Simulation summary

Si(001)-(2×1)-Cl surface with the in-plane lattice strained −3.0% from its unstrained value, reaction Ge (second layer) + Si (top layer) → Ge (top layer) + Si (second layer) (direct exchange between the top two layers; the two bonded atoms swap places directly, with no adatom or vacancy to help), 2.22 nm² supercell by rev-vdW-DF2//r2SCAN+rVV10 (remark: not checked against measurements; a structure isn't fully relaxed) => activation barrier 2.75 eV, reverse barrier 2.44 eV, overall barrier (largest rise from any state to a later one) 2.75 eV
pre-reactive complex for gas-phase ligand exchange between Ir(CH2CHCH2)(CO)3 and Al(CH3)3 to form Ir(CH3)(CO)3 and Al(CH2CHCH2)(CH3)2, spin singlet by r2SCAN-D4//ωB97X-D3(BJ) (remark: not checked against measurements) => enthalpy at 298 K relative to the separated reactants -37.1 kJ/mol
one Bi atom on free-standing monolayer InSe with one Se vacancy in the upper face by RPBE on r2SCAN+rVV10 geometries (remark: the same calculation in r2SCAN+rVV10 missed its lab check) => binding energy (at its deepest site, against the free atom, positive if bound) 1.64 eV, energy relative to an adatom on the pristine sheet (at its deepest site) -1.70 eV
V_O in amorphous In-Ga-Zn-O (In:Ga:Zn = 1:1:2 at. ratio), 162-atom model no. 8 by DD-PBE0 (remark: a learned potential made the glass; not checked against measurements) => transition level below conduction band (+2/0, between each charge's most stable site) 0.30 eV